Simulation summary

MnTa6C3S6 [C2/m]; r²SCAN; bulk modulus 106 GPa
MgTiIrZn [F-43m]; r²SCAN; bulk modulus 147 GPa
Fe2CuZn [Cmm2]; r²SCAN; bulk modulus 148 GPa
NaBr·2H2O [P21/c]; r²SCAN+rVV10; bulk modulus 20 GPa
Mg2Mo3O8 [P63mc]; r²SCAN+U; bulk modulus 179 GPa
V2Co3Ir3 [Pmmm]; r²SCAN; bulk modulus 244 GPa
Ti3Zn2In2 [Cmmm]; r²SCAN; bulk modulus 103 GPa
La6Ir3Au2 [C2/m]; r²SCAN; bulk modulus 50 GPa
Li8Pr7Ge10 [Cmmm]; r²SCAN; bulk modulus 63 GPa
Zr2Pd2AgAuIn2 [P-4m2]; r²SCAN; bulk modulus 138 GPa
CuCoF6 [C2/m]; r²SCAN+U+rVV10; bulk modulus 61 GPa
Ta5Pd2 [I4/mmm]; r²SCAN; bulk modulus 210 GPa
YAg2 [I4/mmm]; r²SCAN; bulk modulus 83 GPa
CaMgSe2 [R-3m]; r²SCAN; bulk modulus 58 GPa
ScRhP [Pnma]; r²SCAN; bulk modulus 175 GPa
AgAu5 [Cmmm]; r²SCAN; bulk modulus 145 GPa
AgP3Se6 [C2]; r²SCAN+rVV10; bulk modulus 25 GPa
RuRh5 [P4/mmm]; r²SCAN; bulk modulus 291 GPa
C6H18FeHgN4Sb2Se5 [P-1]; r²SCAN+rVV10; bulk modulus 18 GPa
GdCoGa5 [P4/mmm]; r²SCAN; bulk modulus 94 GPa
PrB4 [P4/mbm]; r²SCAN; bulk modulus 178 GPa
Y2BC [C2/m]; r²SCAN+rVV10; bulk modulus 66 GPa
MgCo2Ge2 [I4/mmm]; r²SCAN; bulk modulus 127 GPa
BaSrAl2Ge2 [P-3m1]; r²SCAN; bulk modulus 49 GPa
C10H9N3OS [P-1]; r²SCAN+rVV10; bulk modulus 12 GPa
Ga3AlN4 [P-43m]; r²SCAN; bulk modulus 200 GPa
SrMg2Cu2Sn2 [R-3m]; r²SCAN; bulk modulus 44 GPa
MgAg8Ga2 [C2/m]; r²SCAN; bulk modulus 94 GPa
Zr5Sn3O [P63/mcm]; r²SCAN; bulk modulus 130 GPa
Er2Al3Si2 [C2/m]; r²SCAN; bulk modulus 96 GPa
KSn2 [P63/mmc]; r²SCAN; bulk modulus 30 GPa
ZrCr2CP [Cmcm]; r²SCAN; bulk modulus 189 GPa